DFT results

* GaIn2N3 [Cc]: r²SCAN (remark: doubtful: it includes the strain energy of another functional's geometry) formation energy -0.24 eV/atom
* Zr3Hf3C4 [P3m1]: r²SCAN density 9.236 g/cm³, mean distance to the nearest neighbour 2.259 Å, lattice constant a 3.291 Å, lattice constant c 16.43 Å, mean distance from the Zr site to its 3 nearest neighbours 2.247 Å